We ran PBEsol on HSE06 geometries on N-site F in wurtzite gallium nitride (charge +1, spin 1/2, about Cs symmetry, nucleus: Ga with 4 N at 1.94 to 1.95 Å, 3.13 Å from the atom with the most spin, mean of 2 alike) (remark: this charge is never the stable one) and found that its C_Q(⁶⁹Ga) is -3.50 MHz and its N↑ − N↓ in the atom's Voronoi cell is 0.009 electrons.